I4/mmm Y2BiO2(103) on Pnma CuSbS2(001) by r2SCAN+rVV10 -> minimum interfacial distance 2.08 Å, potential step due to the interface dipole -0.54 eV
PaN(100) deposited on MgAl2O4(100) by r2SCAN+rVV10 -> minimum interfacial distance 2.14 Å
NiTe2(0001) deposited on BeS(110) by r2SCAN+rVV10 -> minimum interfacial distance 3.46 Å, potential step due to the interface dipole -0.05 eV
Ni2Si(001) deposited on K2SO4(010) by r2SCAN+rVV10 -> minimum interfacial distance 2.05 Å, potential step due to the interface dipole 1.96 eV
V(110) deposited on ZnGeO3(0001) by r2SCAN+rVV10 -> minimum interfacial distance 2.22 Å, potential step due to the interface dipole 1.58 eV
V5Si3(110) deposited on SmSI(0001) by r2SCAN+rVV10 -> minimum interfacial distance 2.89 Å, potential step due to the interface dipole 0.47 eV
HfGe2(010) deposited on cubic ZrO2(110) by r2SCAN+rVV10 -> minimum interfacial distance 2.12 Å, potential step due to the interface dipole 2.21 eV
R-3c LaCuO3(01-12) on P42/nmc HfO2(001) by r2SCAN+rVV10 -> minimum interfacial distance 1.96 Å, potential step due to the interface dipole -3.33 eV
Pm-3m LaCd(100) on Pmn21 AgCu2PS4(010) by r2SCAN+rVV10 -> minimum interfacial distance 2.69 Å, potential step due to the interface dipole -2.12 eV
Ti2InN(0001) deposited on SiSe2(010) by r2SCAN+rVV10 -> minimum interfacial distance 2.44 Å, potential step due to the interface dipole -0.09 eV
Ag3Sn(001) deposited on BaSb2O6(11-20) by r2SCAN+rVV10 -> minimum interfacial distance 1.99 Å, potential step due to the interface dipole -0.97 eV
Pnma NiSi(011) on Pnma Sb2Se3(101) by r2SCAN+rVV10 -> minimum interfacial distance 2.27 Å, potential step due to the interface dipole -0.32 eV
W5Si3(110) deposited on Te(10-10) by r2SCAN+rVV10 -> minimum interfacial distance 2.63 Å, potential step due to the interface dipole 0.01 eV
Im-3m Cr(100) on Pnnm FeP2(101) by r2SCAN+rVV10 -> minimum interfacial distance 2.29 Å, potential step due to the interface dipole -1.07 eV
MnIr(110) deposited on Ba3TiS5(001) by r2SCAN+rVV10 -> minimum interfacial distance 2.39 Å, potential step due to the interface dipole 0.61 eV
Zr(0001) deposited on FeS2(100) by r2SCAN+rVV10 -> minimum interfacial distance 2.43 Å, potential step due to the interface dipole -0.19 eV
C2/m Ni3Sn4(100) on P63mc BeO(10-10) by r2SCAN+rVV10 -> minimum interfacial distance 1.93 Å, potential step due to the interface dipole 0.72 eV
I4/mmm SrGa4(112) on P42/m PdS(001) by r2SCAN+rVV10 -> minimum interfacial distance 2.33 Å, potential step due to the interface dipole -1.38 eV
P-6m2 WC(10-10) on P-4m2 InGaAs2(112) [zincblende (110)] by r2SCAN+rVV10 -> minimum interfacial distance 1.97 Å, potential step due to the interface dipole 1.26 eV
PdSi(101) deposited on InGaAs2(112) [zincblende (110)] by r2SCAN+rVV10 -> minimum interfacial distance 2.44 Å, potential step due to the interface dipole 0.26 eV
TaAs2(100) deposited on Sr2NI(0001) by r2SCAN+rVV10 -> minimum interfacial distance 3.05 Å, potential step due to the interface dipole 0.97 eV
Cr2AlC(0001) deposited on ScPtSb(110) by r2SCAN+rVV10 -> minimum interfacial distance 2.47 Å, potential step due to the interface dipole 0.61 eV
Ta2GaC(0001) deposited on PtS(101) by r2SCAN+rVV10 -> minimum interfacial distance 2.35 Å, potential step due to the interface dipole -0.29 eV
Ag2F(10-10) deposited on CaGeN2(101) by r2SCAN+rVV10 -> minimum interfacial distance 1.92 Å, potential step due to the interface dipole 1.84 eV